Computed values

crystal & system & theory & remark & result \\
\hline
SiO$_2$(101) (α-cristobalite, 4.9 NH$_2$/nm²) & band of the symmetric N-H stretch of weakly hydrogen-bonded NH2 bonded to Hf and Si (one mode per cell) at the reacting site after the step N-H* + HfCl4 → N-HfCl3* + HCl, cell area 1.6 nm² & r²SCAN+rVV10 & such values missed their lab check in r2SCAN+rVV10; one of several forms of this termination; the product may have lower forms & ν̃_harm 3372 cm⁻¹; harmonic frequency with H replaced by D 2446 cm⁻¹ \\
hydroxylated (0001) surface of α-Al$_2$O$_3$ at a bridging OH coverage of 15.3 nm⁻² & band of the Al-O stretch of OH bonded to two Al (mixed with the bend of OH bonded to two Al; the lower in wavenumber of 2 such; one mode per cell) at the reacting site after the step O-H* + Hf(MeCp)2Me(OMe) → O-Hf(MeCp)2(OMe)* + CH4, cell area 1.4 nm² & GGA-PBEsol & such values missed their lab check in r2SCAN+rVV10; the product may have lower forms; less sure, as it couples to atoms that were held & ν̃_harm 613 cm⁻¹ \\